When the reaction Al(N(CH3)2)2F* → Al(N(CH3)2)F* + N(CH3)2* on Al-terminated D023-ZrAl3(110) is calculated with rev-vdW-DF2 (remark: this method missed its lab check), the activation energy from the adsorbed reactant is 0.82 eV and the transition-state energy relative to the gas-phase reactant is -2.28 eV.
When the reaction CoCp(CO)2* → Co(CO)2* + (Cp)* on Co/Si-terminated CoSi(100) precovered with 5.1 I per nm² (periodic surface cell of 1.56 square nanometres) is calculated with optB88-vdW//rev-vdW-DF2 (remark: the same calculation in rev-vdW-DF2 missed its lab check on clean surfaces' barriers; DFT didn't follow the whole path), the activation energy from the adsorbed reactant is 1.43 eV and the transition-state energy relative to the gas-phase reactant is 0.82 eV.
When the surface step Al(CH3)2Cl(ads) → Al(CH3)Cl(ads) + CH3(ads) on Al/Rh-terminated RhAl(110) with a preadsorbed CH3 coverage of 7.9 nm⁻² (periodic surface cell of 1.01 square nanometres) is calculated with r2SCAN+rVV10//rev-vdW-DF2 (remark: the same calculation in rev-vdW-DF2 missed its lab check on clean surfaces' barriers), the activation energy from the adsorbed reactant is 2.11 eV and the transition-state energy relative to the gas-phase reactant is 1.38 eV.
When the reaction Rh(acac)(cod)* → Rh(acac)* + cod* on Rh(211) precovered with 4.5 Si per nm² (1.78 nm² cell, acac: acetylacetonate, cod: 1,5-cyclooctadiene) is calculated with RPBE//rev-vdW-DF2 (remark: DFT didn't follow the whole path), the activation energy from the adsorbed reactant is 1.36 eV and the transition-state energy relative to the gas-phase reactant is 1.16 eV.
We ran rev-vdW-DF2 on the reaction SiCl4* → SiCl3* + Cl* on Ni/Si-terminated NiSi(111) precovered with 1.7 CH2CHCH2 per nm² (1.16 nm² cell) (remark: this method missed its lab check on clean surfaces' barriers; DFT didn't follow the whole path) and found that its activation energy from the adsorbed reactant is 0.45 eV, its transition-state energy relative to the gas-phase reactant is -0.01 eV and its transition-state energy relative to that on the clean surface, both referenced to the gas phase is -0.13 eV.
We ran rev-vdW-DF2 on the reaction Ta((CH3)3CN)(N(CH3)2)3* → Ta(N(CH3)2)3* + (CH3)3CN* on N-terminated ε-TaN(10-11) (remark: this method missed its lab check; a much lower path may exist) and found that its activation energy from the adsorbed reactant is 1.14 eV and its transition-state energy relative to the gas-phase reactant is -2.89 eV.
When the reaction CH2CHC* → CHCHC* + H* on Si-terminated Mo5Si3(110) is calculated with optB88-vdW//rev-vdW-DF2 (remark: the same calculation in rev-vdW-DF2 missed its lab check), the activation energy from the adsorbed reactant is 1.45 eV.
When the reaction Al(C2H5)2(Cp)* → Al(C2H5)(Cp)* + C2H5* on Al/Ni-terminated NiAl(110) is calculated with r2SCAN+rVV10//rev-vdW-DF2 (remark: the same calculation in rev-vdW-DF2 missed its lab check; an adsorbate's ring lies on the surface, and has nearly left its metal), the activation energy from the adsorbed reactant is 0.59 eV.
We ran rev-vdW-DF2 on the reaction cyclo[C(CH3)(SiI2)CHCHCHCH]* → cyclo[C(CH3)(SiI)CHCHCHCH]* + I* on Si-terminated HfSi(210) (axes b < c < a) (remark: this method missed its lab check) and found that its activation energy from the adsorbed reactant is 0.10 eV.
We ran rev-vdW-DF2 on the elementary step C2H6* → 2CH3* on the Ir(100) surface (remark: this method missed its lab check; only an estimate, as no saddle converged) and found that its activation energy from the adsorbed reactant is 1.44 eV and its transition-state energy relative to the gas-phase reactant is 1.14 eV.
We ran rev-vdW-DF2 on the reaction AlH3(N(CH3)3)* → AlH3* + N(CH3)3* on Al-terminated Al3Ta(110) precovered with 17.2 Al per nm² (periodic surface cell of 1.4 square nanometres) (remark: this method missed its lab check on clean surfaces' barriers) and found that its activation energy from the adsorbed reactant is 0.80 eV, its transition-state energy relative to the gas-phase reactant is 0.02 eV and its transition-state energy relative to that on the clean surface, both referenced to the gas phase is 1.04 eV.
When the reaction CH3CH(CH3)OH* → CH3C(CH3)OH* + H* on Mo(110) precovered with 1.1 PhMe per nm² (1.75 nm² cell) is calculated with rev-vdW-DF2 (remark: this method missed its lab check on clean surfaces' barriers), the activation energy from the adsorbed reactant is 0.86 eV.
We ran RPBE//rev-vdW-DF2 on the decomposition of SiH3Cl* to SiH3* + Cl* over silicon-terminated tetragonal WSi2(112) with preadsorbed oxygen (12.9 atoms/nm²) (periodic surface cell of 1.24 square nanometres) (remark: the surface itself rearranges; it may split as it lands; may include a further rebuilding of the surface; the reactant is unbound in this method, so this means little) and found that its activation energy from the adsorbed reactant is 1.94 eV.
When the reaction CH2CHCH2* → CH2CCH2* + H* on Si-terminated NiSi2(111) precovered with 15.6 Ni per nm² (1.15 nm² cell) is calculated with r2SCAN+rVV10//rev-vdW-DF2 (remark: the same calculation in rev-vdW-DF2 missed its lab check on clean surfaces' barriers), the activation energy from the adsorbed reactant is 0.99 eV, the transition-state energy relative to the separately adsorbed products is 0.13 eV and the transition-state energy relative to that on the clean surface, both referenced to the gas phase is -0.14 eV.
We ran RPBE//rev-vdW-DF2 on the reaction Sc(cyclo[C(CH2)CHCHCHCH])(MeCp)* → Sc(MeCp)* + cyclo[C(CH2)CHCHCHCH]* on Sc/Si-terminated ScSi(010) (axes c < a < b) (remark: DFT didn't follow the whole path) and found that its activation energy from the adsorbed reactant is 1.44 eV.
We ran optB88-vdW//rev-vdW-DF2 on the reaction ZrCpCl3* → Zr(cyclo[CCHCHCHCH])Cl3* + H* on Si-terminated ZrSi2(021) (axes c < a < b) (remark: the same calculation in rev-vdW-DF2 missed its lab check; the barrier may be too low, as DFT didn't follow the whole path) and found that its activation energy from the adsorbed reactant is 1.25 eV and its transition-state energy relative to the gas-phase reactant is -0.34 eV.
We ran RPBE//rev-vdW-DF2 on the surface reaction HCOOH* → HCOO* + H* over Ru(10-15) at a chd coverage of 1.2 per nm² (1.69 nm² cell, chd: 1,3-cyclohexadiene) and found that its activation energy from the adsorbed reactant is 0.14 eV and its transition-state energy relative to the separately adsorbed products is 1.48 eV.
When the dissociation of adsorbed HN(CH3)2 into adsorbed N(CH3)2 and H on the Co/Si-terminated CoSi2(110) surface is calculated with r2SCAN+rVV10//rev-vdW-DF2 (remark: the same calculation in rev-vdW-DF2 missed its lab check), the activation energy from the adsorbed reactant is 1.12 eV and the transition-state energy relative to the gas-phase reactant is -0.25 eV.
We ran rev-vdW-DF2 on the reaction Ti(CH3)Cl2* → Ti(CH3)Cl* + Cl* on N/Ti-terminated TiN(100) (remark: this method missed its lab check) and found that its activation energy from the adsorbed reactant is 0.99 eV.
We ran r2SCAN+rVV10//rev-vdW-DF2 on the reaction SiH3CH3* → CH3* + SiH3* on Si-terminated C54-TiSi2(111) precovered with 8.8 Br per nm² (1.36 nm² cell) (remark: the same calculation in rev-vdW-DF2 missed its lab check on clean surfaces' barriers; the surface itself rearranges; an adsorbed state may be short-lived; the layer has a lower arrangement that the search missed; the search may have missed a lower arrangement of the layer; may include a further rebuilding of the surface; the layer is metastable; only an estimate, as no saddle converged) and found that its activation energy from the adsorbed reactant is 2.37 eV.
When the reaction Al(N(CH3)2)F* → AlF* + N(CH3)2* on Al-terminated Ni2Al3(10-11) is calculated with r2SCAN+rVV10//rev-vdW-DF2 (remark: the same calculation in rev-vdW-DF2 missed its lab check), the activation energy from the adsorbed reactant is 0.89 eV.
When the reaction SiF3N(CH3)2* → SiF2N(CH3)2* + F* on Si/Ti-terminated Ti5Si3(0001) is calculated with rev-vdW-DF2 (remark: this method missed its lab check; the program warned about an electronic state; the barrier may be too low, as DFT didn't follow the whole path), the activation energy from the adsorbed reactant is 0.11 eV and the transition-state energy relative to the gas-phase reactant is -1.99 eV.
When the reaction Ru(CH3C(CH)C(CH2)CH3)(CO)3* → Ru(CO)3* + CH3C(CH)C(CH2)CH3* on Al/Ru-terminated RuAl(110) is calculated with RPBE//rev-vdW-DF2 (remark: the barrier may be far too high, as the path may not begin at the reactant's lowest pose), the activation energy from the adsorbed reactant is 0.74 eV.
When the reaction SiH3Cl* → SiH3* + Cl* on Ni-terminated δ-Ni2Si(100) (axes b < a < c) precovered with 2.9 PF3 per nm² (periodic surface cell of 1.05 square nanometres) is calculated with r2SCAN+rVV10//rev-vdW-DF2 (remark: the same calculation in rev-vdW-DF2 missed its lab check on clean surfaces' barriers; an adsorbed state may be short-lived; it may split as it lands; the barrier may be too high, as the path starts above the reactants' lowest state; the layer rearranges into a higher form than its reference, and a lower one may exist), the activation energy from the adsorbed reactant is 0.67 eV.
We ran RPBE//rev-vdW-DF2 on CH2CHO* → CH2CO* + H* on Pt(111) and found that its activation energy from the adsorbed reactant is 0.30 eV.
We ran r2SCAN+rVV10//rev-vdW-DF2 on the reaction RuCl2(CO)3* → RuCl2(CO)2* + CO* on Ru/Si-terminated CsCl-type RuSi(110) precovered with 10.3 H per nm² (periodic surface cell of 0.97 square nanometres) (remark: the same calculation in rev-vdW-DF2 missed its lab check on clean surfaces' barriers) and found that its activation energy from the adsorbed reactant is 0.46 eV, its transition-state energy relative to the gas-phase reactant is -2.19 eV and its transition-state energy relative to that on the clean surface, both referenced to the gas phase is 0.70 eV.
We ran rev-vdW-DF2 on the reaction Pt(CH3)3(Cp)* → Pt(CH3)2(Cp)* + CH3* on Si-terminated PtSi(011) (axes b < a < c) precovered with 5.7 Cl per nm² (periodic surface cell of 1.58 square nanometres) (remark: this method missed its lab check on clean surfaces' barriers; the surface itself rearranges) and found that its activation energy from the adsorbed reactant is 1.02 eV and its transition-state energy relative to the gas-phase reactant is 0.60 eV.
We ran RPBE//rev-vdW-DF2 on the reaction AlH(CH3)* → Al(CH3)* + H* on Al/Cu-terminated η2-CuAl(001) (axes b < c < a) and found that its activation energy from the adsorbed reactant is 0.81 eV.
When the reaction Mo(NH)(PF3)2* → Mo(NH)(PF3)* + PF3* on Mo/N-terminated β-Mo2N(001) is calculated with rev-vdW-DF2 (remark: this method missed its lab check; only an estimate, as no saddle converged), the activation energy from the adsorbed reactant is 0.46 eV.
We ran r2SCAN+rVV10//rev-vdW-DF2 on the reaction [CH3][N]1[SiH]2[N]([CH3])[C]12[CH3]* → cyclo[C(CH3)(NCH3)N(CH3)SiH]* on Ni(111) (remark: the same calculation in rev-vdW-DF2 missed its lab check; it probably has a faster way to split; only an estimate, as no saddle converged; the top lies below the separated reactants or products) and found that its activation energy from the adsorbed reactant is 0.68 eV and its transition-state energy relative to the gas-phase reactant is -3.22 eV.
We ran rev-vdW-DF2 on the reaction Al(C2H5)Cl* → Al(C2H5)* + Cl* on Al/Cu-terminated θ-CuAl2(101) (remark: this method missed its lab check; the surface itself rearranges) and found that its activation energy from the adsorbed reactant is 0.25 eV.
When the reaction Hf(N(CH3)2)(NH2)(Cp)* → Hf(HN(CH3)2)Cp(NH)* on Hf/N-terminated HfN(100) is calculated with RPBE//rev-vdW-DF2, the activation energy from the adsorbed reactant is 1.83 eV.